{"formula": "GdPdAl", "sg": "P-62m", "xc": "r2SCAN", "mean density of states in a window of roughly ±0.2 eV centred on EF [states/eV per atom]": 0.620, "spin polarisation in the vicinity of the Fermi level [%]": 8.17, "G_VRH [GPa]": 35.64, "aggregate Young's modulus Y (VRH) [GPa]": 95.22, "elastic constant C11 [GPa]": 130.8, "elastic constant C12 [GPa]": 65.33}
{"formula": "RbMoBr₆", "sg": "R3̄m", "xc": "HSE06", "theoretical band gap [eV]": 1.24}
{"formula": "Bi₂WO₆", "sg": "C2/m", "case": "under uniaxial strain of -4.5% in the [010] direction, other dimensions fixed", "xc": "r2SCAN", "remark": "doubtful", "hole effective mass (harmonic mean over directions) [m₀]": 2.510, "energy relative to the unstrained structure [meV per atom]": 34.67}
{"formula": "C5H5BrIN", "sg": "P21/m", "xc": "PET-MAD-S 1.6+D3(BJ) (machine-learned potential)", "remark": "without LO-TO splitting", "highest-frequency Γ mode without LO–TO splitting [cm^-1]": 3220}
{"formula": "BiSF", "sg": "P3m1", "xc": "mBJ", "hole effective mass (harmonic mean over directions) [m₀]": 1.219, "optical transition energy (median) [eV]": 5.454}
{"formula": "Cu₂CoGaSe₄", "sg": "I4̄2m", "xc": "HSE06", "theoretical band gap [eV]": 0.00}
{"formula": "ScSiNO₂", "sg": "Imma", "xc": "PBE0", "theoretical band gap [eV]": 3.61}
{"formula": "TiAg₂Al₅", "sg": "I4/mmm", "xc": "HSE06", "atomic volume [A^3/atom]": 16.2}